Calculated properties

compound & symmetry & theory & cell volume per atom [Å³ per atom] \\
\hline
Sn$_{4}$TeSe$_{7}$ & R3m & r²SCAN+rVV10 & 27.5 \\